Calculated properties

GGA-PBEsol gives a La atom occupying an Y lattice site (La_Y) in YAuSi [P63mc] (substitution level 1/8) an electronic DOS in a window of about ±0.4 eV centered on the Fermi energy of 0.448 states/eV per atom. HSE12s predicts that ZrPdSn [Pnma] has an electronic DOS in a window of about ±0.4 eV centered on the Fermi energy of 0.558 states/eV per atom.